crystal & case & method & remark & formal-charge ionic polarization [μC cm⁻²] \\
\hline
RP-phase Sr4Ti3O10 with 2 Ca_Sr per 2 f.u. & lowest arrangement found, stress-free, space group Pc, the ideal Ruddlesden-Popper cell's axes a ≤ b & GGA-PBEsol & not checked against measurements; the Ruddlesden-Popper cell can't hold tilts that may lower it; the cell is polar, so this may be a frozen ferroelectric's response; includes local shifts around the defects & 8.4 \\